Calculated properties

Task: estimate the r2SCAN result for Ga₂Y₄N (I4/mmm).
Answer: density of states at the Fermi level 0.44 per eV per atom

Q: What does r2SCAN give for Co₂MgLa₂ (P4/mbm)?
A: The density of states at the Fermi level is 0.59 per eV per atom.

Task: estimate the r2SCAN+rVV10 result for GaBi (Fmmm).
Answer: density of states at the Fermi level 0.42 per eV per atom

Task: estimate the r2SCAN result for Co₃WZr₂ (R3̄m).
Answer: density of states at the Fermi level 0.72 per eV per atom

Task: estimate the r2SCAN+U result for Cu₂CeLa₃O₈ (P4mm).
Answer: density of states at the Fermi level 0.26 per eV per atom

Task: estimate the r2SCAN result for CuYbGe (P6₃/mmc).
Answer: density of states at the Fermi level 1.58 per eV per atom

Task: estimate the r2SCAN result for Cu₅Pt₆Si (Immm).
Answer: density of states at the Fermi level 0.35 per eV per atom

Q: What does r2SCAN+rVV10 give for Ta₃SiTe₆ (Pnma)?
A: The density of states at the Fermi level is 0.37 per eV per atom.